ωB97M-V//ωB97X-D3(BJ) predicts that the gas-phase oxidative addition IrCp(CO) + SiH2Cl2 → Ir(SiH2Cl)CpCl(CO) (remark: this method missed its lab check on activation energies; a lower saddle may exist; strong spin-orbit coupling is left out) has an activation enthalpy at 298 K (from separated reactants, triplet path) of 22.3 kJ/mol. DFT (PBEsol) predicts that a 4-atom Pt cluster on bare GaN(10-10) (lowest form found, unreacted with the surface) (remark: the same calculation in r2SCAN+rVV10 missed its lab check) has a binding energy per atom against isolated adatoms (positive if bound) of 0.81 eV, an energy to detach one atom as an isolated adatom of 1.49 eV, an energy per atom relative to the bulk metal of 1.37 eV and an energy to split into adsorbed clusters of 2 and 2 atoms of 2.05 eV.